DFT results

Crystal & Symmetry & Case & Theory & Remark & Result \\
\hline
tetragonal Al1 N2 Ti1 & I4$_{1}$/amd & alloy with an ordered atomic arrangement & optB86b-vdW on r²SCAN geometries & - & formation energy per atom -1.54 eV/atom \\
dissociative (e,2e) reaction of gas-phase Rh(NH$_{2}$)(OAc)$_{2}$ leading to neutral Rh(NH$_{2}$)(OAc) and structurally rearranged OAc⁺ & - & - & ωB97M-V//ωB97X-D3(BJ) & not checked against measurements & thermochemical onset at 0 K 10.75 eV \\
amorphous oxide with a metal composition of In:Ga:Zn = 4:2:3 & - & Ga atom (bonded to 4 O; 3.86 Å from the defect) at interstitial H (charge -1; as H on metal; nearest metals Ga at 1.6 Å, Zn at 2.0 Å, In at 2.7 Å, Zn at 3.0 Å and Zn at 3.3 Å) & DFT-r2SCAN & such values missed their lab check; a learned potential made the glass; usually not the lowest form at this charge & ⁷¹Ga quadrupolar coupling constant C_Q 9.9 MHz; electric field gradient asymmetry parameter 0.41 \\
an isolated pair of neutral Y and Lu atoms & - & lowest electronic state found, spin-unrestricted & scalar-relativistic CCSD(T) & unlike r2SCAN's & number of excess majority-spin electrons at a distance of 1.2 Å 0.00; number of excess majority-spin electrons at a distance of 1.8 Å 0.00; number of excess majority-spin electrons at a distance of 2.2 Å 0.00 \\